{"formula": "Ni2IrZn", "sg": "Pmm2", "xc": "r2SCAN meta-GGA", "magnetic moment on the iridium atom [Bohr magnetons]": 0.07}
{"formula": "cubic Cs₂LiCmI₆", "sg": "Fm3̄m, #225", "xc": "r²SCAN+rVV10", "Cm magnetic moment [Bohr magnetons]": 6.80}
{"formula": "Gd2Co2Br", "sg": "P-6m2", "xc": "r2SCAN meta-GGA", "magnetic moment on the gadolinium atom [Bohr magnetons]": 7.30}
{"formula": "Ba3Fe2HfO9", "sg": "P-3m1", "xc": "r²SCAN+U", "magnetic moment on the iron atom [Bohr magnetons]": 3.58}
{"formula": "tetragonal Tl₃ReClF₆", "sg": "P4/mbm, #127", "xc": "r2SCAN meta-GGA", "magnetic moment on the rhenium atom [Bohr magnetons]": 1.48}
{"formula": "monoclinic Tl₂Ni(SeO₄)₂·6H₂O", "sg": "P2₁/c, #14", "xc": "r²SCAN+U", "magnetic moment on the nickel atom [Bohr magnetons]": 1.73}
{"formula": "monoclinic Ce₅ThN₆ (cerium thorium nitride)", "sg": "C2/m, #12", "xc": "r2SCAN meta-GGA", "magnetic moment on the thorium atom [Bohr magnetons]": 0.03}
{"formula": "hexagonal Ba₃AcIr₂O₉ (barium actinium iridium oxide)", "sg": "P6₃/mmc, #194", "xc": "r2SCAN meta-GGA", "magnetic moment on the iridium atom [Bohr magnetons]": 0.19}
{"formula": "SrAgPuS3", "sg": "Cmcm", "xc": "r2SCAN meta-GGA", "magnetic moment on the plutonium atom [Bohr magnetons]": 4.76}
{"formula": "tetragonal Ni₁₅PtZn₄ intermetallic", "sg": "P4/mmm, #123", "xc": "r2SCAN meta-GGA", "magnetic moment on the platinum atom [Bohr magnetons]": 0.36}
{"formula": "monoclinic NaCe₂TaO₆ (sodium cerium tantalum oxide)", "sg": "P2₁/c, #14", "xc": "r²SCAN+U", "magnetic moment on the cerium atom [Bohr magnetons]": 0.94}
{"formula": "monoclinic Y₈ZnC₄ (yttrium zinc carbide)", "sg": "C2/m, #12", "xc": "r2SCAN meta-GGA", "magnetic moment on the zinc atom [Bohr magnetons]": -0.11}